Simulation summary

We ran HSE06 on the (100) face of Pb$_3$SnSe$_4$ in I4/mmm (6.1 Å film) and found that its ionization potential (IP) is 4.54 eV. We ran r2SCAN on Co$_\text{Pt}$ in LaPtCu$_4$ in P$\bar{6}$m2 (1 in 6) and found that its substitutional energy is 2.10 eV. When the (110) face of MgZrZn$_2$ in P4/mmm (6.5 Å film) is calculated with MACE-MPA-0 (machine-learned potential), the surface energy σ is 1.11 J/m². When Se substituting for S in TiS2 in I41/amd (1 in 32) is calculated with PBE0-1/3 (remark: doubtful: the cells may differ in a second way, such as a distortion that only some of them made, so their differences needn't come from the stated change), the calculated largest energy gap near the Fermi level is 1.550 eV and the calculated occupied-unoccupied gap is 1.550 eV. Experiment gives undoped TiS2 (1T, P-3m1) a band gap of 0.17 eV. We ran HSE06 on Vac$_\text{N}$[0] in Sr$_2$PtNSb in P4/mmm (30-atom cell) and found that its density of states N(E) averaged over approximately E$_F$ ± 0.4 eV is 0.269 states/eV per atom. We ran PBEsol on Na2LaYS4 in P2/m and found that its Voigt–Reuss–Hill shear modulus is 27.90 GPa, its Young's modulus (Voigt–Reuss–Hill average) is 69.36 GPa, its Poisson's ratio (Voigt–Reuss–Hill average) is 0.243, its aggregate compressional wave velocity V$_P$ is 4.805 km/s, its transverse elastic wave velocity in the polycrystal is 2.799 km/s and its elastic-constant Debye temperature T$_D$ is 323.0 K. We ran r2SCAN on the (110) surface of Ti5S4 in I4/m (6.6 Å film) and found that its WF is 3.51 eV. When Cu$_\text{Ni}$ (next to 6 Ir, 2 Ni and 4 Zr) in Zr$_2$Ir$_3$Ni$_3$ in Pmmm (1 in 12) is calculated with vdW-DF3-opt2, the density of states N(E) averaged over approximately E$_F$ ± 0.4 eV is 0.786 states/eV per atom.